Computed values

| Crystal | Space group | System | Method | Remark | Highest-frequency Γ mode without LO–TO splitting [cm-1] |
|---|---|---|---|---|---|
| MgCN₂ | No. 166 | - | r2SCAN | without LO-TO splitting | 2141 |
| BaSb₂O₆ | No. 123 | biaxially strained by -2% in the (001) plane | HSE06 | without LO-TO splitting | 947 |